DFT results

crystal & symmetry & system & theory & result \\
\hline
Ca$_4$Sr$_2$TeSe$_5$ & C2 & - & PBEsol & bulk modulus B$_0$ 47 GPa \\
Zn$_2$SrF$_6$ & C2/m & ε$_{biax}$ = +2.4% in the (001) plane, all other strains zero & r2SCAN & lowest q = 0 optical phonon frequency ν$_{opt}$ (minus sign if imaginary) 77.05 cm-1; average ε$_∞$ 2.121; long-wavelength refractive index n$_∞$ averaged over polarisation directions 1.456 \\
WCu4Al3 & P4/mmm & - & PET-OMat-S (machine-learned potential) & lowest q = 0 optical phonon frequency ν$_{opt}$ (minus sign if imaginary) 72.41 cm-1 \\
Cu$_2$BaP$_2$ & P4/nmm & - & r2SCAN & lowest q = 0 optical phonon frequency ν$_{opt}$ (minus sign if imaginary) 88.73 cm-1 \\